Compound  Symmetry  Case  Functional  Remark  Result
Y2InN3  C2/m  -  GGA-PBE  doubtful: it includes the strain energy of another functional's geometry  ΔE_f -1.04 eV/atom
zinc-blende AlP  F-43m  -  GFN1-xTB (tight binding)  -  average volume per atom 21.5 Å³ per atom
YCl  F-43m  -  rev-vdW-DF2  -  DOS near E_F (about ±0.2 eV) 1.224 states/eV per atom; average v_F 2.230 10⁵ m/s; energy difference ΔE with respect to the R-3m phase 520.7 meV per atom
ZrSSe  -  2D form  GGA-PBEsol  -  electron affinity χ 5.23 eV